According to r2SCAN+U shifted to the HSE06 gap, trigonal NaZnCrCl₆ [P3̄1c] has a direct absorption onset at α = 1 μm⁻¹ of 4.21 eV, a calculated optical absorption onset relative to Eg of 0.10 eV, a direct absorption onset at α = 10 μm⁻¹ of 4.45 eV, an α_dir(589 nm) of 0.00 per μm and a maximum theoretical PV efficiency for a 0.5-micrometer-thick absorber (direct absorption only) of 0.0 %.
According to r2SCAN shifted to the HSE06 gap, Dion–Jacobson layered perovskite CsLaNb₂O₇ has a direct absorption onset at α = 1 μm⁻¹ of 4.31 eV, a calculated optical absorption onset relative to Eg of 1.24 eV, a direct absorption onset at α = 10 μm⁻¹ of 5.08 eV, an α_dir(589 nm) of 0.00 per μm and a maximum theoretical PV efficiency for a 0.5-micrometer-thick absorber (direct absorption only) of 0.2 %.
According to r2SCAN shifted to the HSE06 gap, rhombohedral Y₂(SO₄)₃ [R3̄c] has a direct absorption onset at α = 1 μm⁻¹ of 7.80 eV, a calculated optical absorption onset relative to Eg of 0.02 eV, a direct absorption onset at α = 10 μm⁻¹ of 7.88 eV, an α_dir(589 nm) of 0.00 per μm and a maximum theoretical PV efficiency for a 0.5-micrometer-thick absorber (direct absorption only) of 0.0 %.
According to r2SCAN+rVV10 shifted to the HSE06 gap, leiteite (ZnAs₂O₄) has a direct absorption onset at α = 1 μm⁻¹ of 5.02 eV, a calculated optical absorption onset relative to Eg of 0.17 eV, a direct absorption onset at α = 10 μm⁻¹ of 5.26 eV, an α_dir(589 nm) of 0.00 per μm and a maximum theoretical PV efficiency for a 0.5-micrometer-thick absorber (direct absorption only) of 0.0 %.
According to r2SCAN+rVV10 shifted to the HSE06 gap, Pb3GeBr8 [R-3m] has a direct absorption onset at α = 1 μm⁻¹ of 3.55 eV, a calculated optical absorption onset relative to Eg of 0.82 eV, a direct absorption onset at α = 10 μm⁻¹ of 4.21 eV, an α_dir(589 nm) of 0.00 per μm and a maximum theoretical PV efficiency for a 0.5-micrometer-thick absorber (direct absorption only) of 1.8 %.
At the r2SCAN+U shifted to the HSE06 gap level, rhombohedral Na₃Cr₃SnO₈ [R3̄m] shows a direct absorption onset at α = 1 μm⁻¹ of 5.02 eV, a calculated optical absorption onset relative to Eg of 0.31 eV, a direct absorption onset at α = 10 μm⁻¹ of 5.33 eV, an α_dir(589 nm) of 0.00 per μm and a maximum theoretical PV efficiency for a 0.5-micrometer-thick absorber (direct absorption only) of 0.0 %.
According to r2SCAN shifted to the HSE06 gap with spin–orbit coupling, trigonal RbCaBiBr₆ [P312] has a direct absorption onset at α = 1 μm⁻¹ of 3.23 eV, a calculated optical absorption onset relative to Eg of 0.01 eV, a direct absorption onset at α = 10 μm⁻¹ of 3.36 eV, an α_dir(589 nm) of 0.00 per μm and a maximum theoretical PV efficiency for a 0.5-micrometer-thick absorber (direct absorption only) of 2.6 %.
At the r2SCAN shifted to the HSE06 gap level, orthorhombic TlZn₂F₅ [Cmcm] shows a direct absorption onset at α = 1 μm⁻¹ of 5.30 eV, a calculated optical absorption onset relative to Eg of 0.76 eV, a direct absorption onset at α = 10 μm⁻¹ of 5.38 eV, an α_dir(589 nm) of 0.00 per μm and a maximum theoretical PV efficiency for a 0.5-micrometer-thick absorber (direct absorption only) of 0.0 %.